DFT results

Crystal & Space group & Theory & Calculated bandgap [eV] \\
\hline
SrLaZn$_{2}$Sn$_{2}$ & P$\bar{3}$m1 & DFT (r2SCAN) & 0.00 \\
Ra$_{2}$AcTaO$_{6}$ & Fm$\bar{3}$m & r²SCANh & 4.86 \\
Ba$_{2}$Zn$_{2}$Te$_{3}$F$_{2}$ & I$\bar{4}$m2 & hybrid DFT (HSE06) & 2.32 \\
half-Heusler LuPtSb & - & hybrid DFT (HSE06) & 0.42 \\
Li4CuCl5 & P3m1 & hybrid DFT (HSE06) & 4.29 \\
Cs$_{2}$BiTaO$_{6}$ & Fm$\bar{3}$m & DFT (r2SCAN) & 0.05 \\
CsAuF$_{6}$ & F$\bar{4}$3m & hybrid DFT (HSE06) & 4.71 \\
CdInAlTe$_{4}$ & I$\bar{4}$ & DFT (r2SCAN) & 1.31 \\